Calculated properties

Mo(CO)6 adsorbed on a free monolayer of MoS2, coverage 0.72 per nm², intact by r2SCAN+rVV10 -> shortest nonbonded distance from O of the adsorbed species to S of the substrate surface 3.40 Å